r²SCAN gives an In atom (bonded to 5 O and 1 H; to 6 O without the defect; 2.06 Å from the defect) (the lower in coupling of 2 such) at an O vacancy holding two H (charge 0; as two H on metals; the missing O was bonded to 3 In and 1 Ga; nearest metals Ga at 1.7 Å, In at 2.1 Å, In at 2.3 Å, In at 2.6 Å and Zn at 3.4 Å) in amorphous InGaZnO4 (remark: such values missed their lab check, which had only other elements; a learned potential made the glass) a ¹¹⁵In NQCC (C_Q) of 86 MHz and an electric-field-gradient (EFG) asymmetry η of 0.78.